Calculated properties

[LDA] C15 Rh2Sm: lattice constant a = 7.434 Å; vs measured: a = 7.54 Å (MgCu2 type, Sm-rich)
[optB86b-vdW] α-BiB3O6 [C2]: isotropic shear modulus = 31.7 GPa, isotropic Young's modulus = 77.7 GPa, isotropic Poisson's ratio = 0.227, elastic constant C11 = 223 GPa, elastic constant C12 = 62.6 GPa, elastic constant C13 = 67.1 GPa